Simulation summary

compound & symmetry & case & method & remark & electron band mass [m_e] \\
\hline
SrCaGe2O6 & P4/mmm & 1 + 1 superlattice & HSE06 & - & 0.22 \\
Br6 Cd1 Cs2 Mn1 & No. 187 & periodic 2/2 multilayer & r²SCAN & not the ground state & 2.20 \\
chalcopyrite zinc tin arsenide & No. 122 & - & r²SCAN & - & 0.02 \\
Rb1 S1 Sc1 Se1 & No. 6 & periodic 3/3 multilayer & HSE06 & doubtful & 0.72 \\
wurtzite MgS & P63mc & - & r²SCAN & - & 0.28 \\
Cd2 Mg2 S1 Se3 & No. 8 & - & GLLB-SC & - & 0.18 \\
F2 Mg1 P2 Sr2 Zn1 & No. 115 & periodic 1/1 multilayer & mBEEF & - & 0.44 \\
BeHgSiGeAs4 & I-4 & 3 + 3 superlattice & EV93 & - & 0.29 \\